Simulation summary

N12-SX run on Mg-Au-Sn compound Mg8Au3Sn2 [Cmmm], (110) face, film 7.6 angstroms in thickness finished: work function Φ = 3.5 eV
r²SCAN run on Ag-Cu-Sn compound Ag5CuSn2 [Fmm2], neutral copper vacancy defect, supercell size: 32 atoms finished: D(E) averaged from about 0.4 eV below to about 0.4 eV above E_F = 0.283 states/eV per atom
AM05 run on yttrium bismuth selenide (YBiSe) [P4/nmm], (100) face, film 10.6 angstroms in thickness (remark: doubtful: it includes the strain energy of another functional's geometry) finished: surface energy per unit area = 0.5 J m⁻²
LDA run on ZrNi2Sn [Fm-3m], (110) surface, 8.8 Å film finished: work function Φ = 4.0 eV
HISS run on ordered In0.4Al0.6As [Cm], (010) face, film 4.1 angstroms in thickness finished: calculated E_gap = 2.7 eV
r²SCAN run on WPtAl [I-4m2], Cd substituting for Al (next to 6 Pt and 6 W), 1 in 8 finished: cell length a = 4.107 Å, cell parameter along the c axis = 21.91 Å, average distance from the dopant site to its 12 nearest neighbors = 2.859 Å, change in average atomic volume = 1.016 %
HSE06 run on MAX-phase Zr2InN, substitutional phosphorus impurity at the nitrogen site, site fraction 1/8 finished: D(E) averaged from about 0.4 eV below to about 0.4 eV above E_F = 0.335 states/eV per atom
PBEsol run on NiAg2Cu5 [R3m] finished: ΔE_f = 0.1 eV/atom